Simulation summary

With r2SCAN, we obtain for Te-doped AlN (P63mc, 1.39% of N sites substituted, 6.7×10²⁰ cm⁻³) (periodic array of neutral dopants, undoped r2SCAN lattice, site symmetry m, no SOC) (remark: not checked against measurements; the valence band edge is ill-defined) a theoretical lowest maj.-spin in-gap IB mean energy, E − E_VBM of 0.53 eV, a theoretical lowest majority-spin in-gap impurity band, lower edge relative to the valence band maximum of 0.33 eV, a theoretical lowest spin-majority gap impurity band, upper edge above the VBM of 0.73 eV, an occupation of the lowest majority-spin impurity-derived band between the VBM and CBM of 100 %, a localization on Te of the lowest majority-spin impurity band in the gap of 39 % and a share of the lowest majority-spin impurity band in the gap residing on Te's neighboring atoms of 7 %.

With HSE06 on r2SCAN geometries, we obtain for cubic BN (F-43m) with Si on 3.12% of the N sites (2.7×10²¹ cm⁻³) (periodic array of neutral dopants, at the undoped r2SCAN lattice, site symmetry 3m, no spin-orbit coupling) (remark: not checked against measurements; another form is close in energy, and other methods may prefer it) a theoretical lowest maj.-spin in-gap IB mean energy, E − E_VBM of 1.49 eV, a theoretical lowest majority-spin in-gap impurity band, lower edge relative to the valence band maximum of 1.33 eV, a theoretical lowest spin-majority gap impurity band, upper edge above the VBM of 1.87 eV, an occupation of the lowest majority-spin impurity-derived band between the VBM and CBM of 100 %, a localization on Si of the lowest majority-spin impurity band in the gap of 25 % and a share of the lowest majority-spin impurity band in the gap residing on Si's neighboring atoms of 32 %.

With LAK on r2SCAN geometries, we obtain for hexagonal SiC (4H, P6₃mc) with 3.0×10²¹ Cd atoms/cm³ occupying 6.25% of the Si positions (uncharged dopants in a regular array, each on a hexagonal site next to 4 carbon atoms, r2SCAN lattice as before doping, 3m symmetry at the dopant, SOC ignored) (remark: not checked against measurements; another form is close in energy, and other methods may prefer it; the valence band edge is ill-defined) a theoretical lowest maj.-spin in-gap IB mean energy, E − E_VBM of 0.36 eV, a theoretical lowest majority-spin in-gap impurity band, lower edge relative to the valence band maximum of 0.08 eV, a theoretical lowest spin-majority gap impurity band, upper edge above the VBM of 1.03 eV, an occupation of the lowest majority-spin impurity-derived band between the VBM and CBM of 82 %, a localization on Cd of the lowest majority-spin impurity band in the gap of 21 % and a share of the lowest majority-spin impurity band in the gap residing on Cd's neighboring atoms of 46 %.

Calculations on 4H-SiC (P63mc) with Be on 2.78% of the C sites (1.3×10²¹ cm⁻³) (periodic array of neutral dopants, site beside 4 Si (quasi-cubic), at the undoped r2SCAN lattice, site symmetry 3m, no spin-orbit coupling) with LAK on r2SCAN geometries (remark: not checked against measurements; another form is close in energy, and other methods may prefer it; the valence band edge is ill-defined) yield a theoretical lowest maj.-spin in-gap IB mean energy, E − E_VBM of 0.16 eV, a theoretical lowest majority-spin in-gap impurity band, lower edge relative to the valence band maximum of -0.20 eV, a theoretical lowest spin-majority gap impurity band, upper edge above the VBM of 0.73 eV, an occupation of the lowest majority-spin impurity-derived band between the VBM and CBM of 100 %, a localization on Be of the lowest majority-spin impurity band in the gap of 24 % and a share of the lowest majority-spin impurity band in the gap residing on Be's neighboring atoms of 28 %.